Calculated properties

When the gas-phase oxidative-addition pathway from CuCl + HI to CuHClI is calculated with ωB97X-D3(BJ), the Hirshfeld stockholder charge of the first reactant's copper atom is 0.42 e, the R_I–H (reacting bond in reactant 2) is 1.61 Å, the second-reactant Mayer bond order for the I–H bond that undergoes reaction is 0.99 and the Hirshfeld charge of the iodine atom in the second reactant is -0.06 e.

When the gas-phase oxidative-addition pathway from CuI + NH3 to CuH(NH2)I is calculated with ωB97X-D3(BJ), the Hirshfeld stockholder charge of the first reactant's copper atom is 0.36 e, the R_N–H (reacting bond in reactant 2) is 1.01 Å, the second-reactant Mayer bond order for the N–H bond that undergoes reaction is 1.00 and the Hirshfeld charge of the nitrogen atom in the second reactant is -0.33 e.

We ran ωB97X-D3(BJ) on the gas-phase oxidative-addition pathway from CuI + H2 to CuH2I and found that its Hirshfeld stockholder charge of the first reactant's copper atom is 0.36 e, its bond length r(H–H) for the reacting bond of reactant 2 is 0.76 Å and its second-reactant H–H Mayer bond order for the bond that reacts is 1.00.